{"formula": "CuY₂Ge₆", "sg": "Amm2", "xc": "r²SCAN", "electronic density of states at the Fermi level N(EF) [per eV per atom]": 0.22}
{"formula": "La2TiPt4Si3", "sg": "P-4m2", "xc": "r²SCAN", "electronic density of states at the Fermi level N(EF) [per eV per atom]": 0.53}
{"formula": "Ca2MnIr4P3", "sg": "P-4m2", "xc": "r²SCAN", "electronic density of states at the Fermi level N(EF) [per eV per atom]": 0.35}
{"formula": "Ru₂FeTa₃", "sg": "P4/mmm", "xc": "r²SCAN", "electronic density of states at the Fermi level N(EF) [per eV per atom]": 0.53}
{"formula": "Al₂Ga₂Rh₃", "sg": "R-3m", "xc": "r²SCAN", "electronic density of states at the Fermi level N(EF) [per eV per atom]": 0.49}
{"formula": "GaPt₂YGe", "sg": "P4/nmm", "xc": "r²SCAN", "electronic density of states at the Fermi level N(EF) [per eV per atom]": 0.50}
{"formula": "Y₅SbSe₄", "sg": "Immm", "xc": "r2SCAN+rVV10", "electronic density of states at the Fermi level N(EF) [per eV per atom]": 0.47}
{"formula": "In₃Pt₂Sr₃", "sg": "C2/m", "xc": "r²SCAN", "electronic density of states at the Fermi level N(EF) [per eV per atom]": 0.43}